{"formula": "Sn2Sb4S3Te5", "sg": "Pm", "xc": "rev-vdW-DF2", "mean nearest-neighbour (NN) separation for tin [Å]": 2.668}